{"formula": "Zr2S3Se", "sg": "C2/m", "case": "sheet, 1 layer", "xc": "HSE06+D3", "calculated Eg [eV]": 1.67}
{"formula": "RuNi2Ga3", "sg": "#123", "xc": "DFT-HSE06", "calculated Eg [eV]": 0.00}
{"formula": "Al3In2GaN2As4", "sg": "Cm", "xc": "TASK", "calculated Eg [eV]": 0.00}
{"formula": "CsRbNa2SeS", "sg": "#44", "xc": "DFT-r2SCAN", "calculated Eg [eV]": 2.76}
{"formula": "Ti2PdSiGe", "sg": "#26", "xc": "DFT (LDA)", "calculated Eg [eV]": 0.00}
{"formula": "K3NbO2S2", "sg": "#42", "case": "(110) face, 10.3 Å thick", "xc": "DFT-HSE06", "calculated Eg [eV]": 3.68}
{"formula": "TiRu3Al2", "sg": "#65", "case": "(010) face, 6.3 Å thick", "xc": "DFT-r2SCAN", "calculated Eg [eV]": 0.00}
{"formula": "ReCr2O6", "sg": "#136", "case": "(001) face, 9.0 Å thick", "xc": "r²SCAN+rVV10", "calculated Eg [eV]": 0.00}